In8Bi3 (C2/m) / r²SCAN+rVV10 / width of hyperbolic range 0.00 eV / mean interband ε2 from 800 to 2500 nm 64
Ba2Ag3P4 (Ibam) / DFT (r2SCAN) / width of hyperbolic range 0.00 eV / mean interband ε2 from 800 to 2500 nm 4.1
Y2Rh4In3 (Cmce) / DFT (r2SCAN) / width of hyperbolic range 0.00 eV / mean interband ε2 from 800 to 2500 nm 46
Sc2Ru3Ga (R-3m) / DFT (r2SCAN) / width of hyperbolic range 0.00 eV / mean interband ε2 from 800 to 2500 nm 55
La3Pd3Al8 (Immm) / DFT (r2SCAN) / width of hyperbolic range 0.00 eV / mean interband ε2 from 800 to 2500 nm 38
Ca3LaTe4 (I4/mmm) / r²SCAN+rVV10 / width of hyperbolic range 0.00 eV / mean interband ε2 from 800 to 2500 nm 0.85
Sr2NiSn6 (Amm2) / DFT (r2SCAN) / width of hyperbolic range 0.00 eV / mean interband ε2 from 800 to 2500 nm 27
Ti6Sb2N (P-3m1) / DFT (r2SCAN) / width of hyperbolic range 0.00 eV / mean interband ε2 from 800 to 2500 nm 40
Ca2Mg3Al (R-3m) / DFT (r2SCAN) / width of hyperbolic range 0.00 eV / mean interband ε2 from 800 to 2500 nm 40
Ca2YZn3 (P4/mmm) / DFT (r2SCAN) / width of hyperbolic range 0.00 eV / mean interband ε2 from 800 to 2500 nm 22
Hf2Zr3 (C2/c) / DFT (r2SCAN) / width of hyperbolic range 0.00 eV / mean interband ε2 from 800 to 2500 nm 40
Zn11In3 (Immm) / DFT (r2SCAN) / width of hyperbolic range 0.00 eV / mean interband ε2 from 800 to 2500 nm 82
NdCuGe2 (Cmcm) / DFT (r2SCAN) / width of hyperbolic range 0.00 eV / mean interband ε2 from 800 to 2500 nm 41
TbPdGa2 (Cmcm) / DFT (r2SCAN) / width of hyperbolic range 0.00 eV / mean interband ε2 from 800 to 2500 nm 29
Mg2Tl (P-62m) / DFT (r2SCAN) / width of hyperbolic range 0.00 eV / mean interband ε2 from 800 to 2500 nm 47
Sc5RuIr4 (P4/mmm) / DFT (r2SCAN) / width of hyperbolic range 0.00 eV / mean interband ε2 from 800 to 2500 nm 53
ScPd2Si2 (Cmc21) / DFT (r2SCAN) / width of hyperbolic range 0.00 eV / mean interband ε2 from 800 to 2500 nm 32
LaAg2Sn2 (P21/m) / DFT (r2SCAN) / width of hyperbolic range 0.00 eV / mean interband ε2 from 800 to 2500 nm 30
Ca3RhAg (Fmmm) / DFT (r2SCAN) / width of hyperbolic range 0.00 eV / mean interband ε2 from 800 to 2500 nm 30
Ca3Zn4Ge2 (C2/m) / DFT (r2SCAN) / width of hyperbolic range 0.00 eV / mean interband ε2 from 800 to 2500 nm 19
Y4TeS3 (P63/mmc) / DFT (r2SCAN) / width of hyperbolic range 0.00 eV / mean interband ε2 from 800 to 2500 nm 37
MgZn3Al3 (P63/m) / DFT (r2SCAN) / width of hyperbolic range 0.00 eV / mean interband ε2 from 800 to 2500 nm 102
Zr4Al (I4/m) / DFT (r2SCAN) / width of hyperbolic range 0.00 eV / mean interband ε2 from 800 to 2500 nm 48
TaCuAl (Amm2) / DFT (r2SCAN) / width of hyperbolic range 0.00 eV / mean interband ε2 from 800 to 2500 nm 48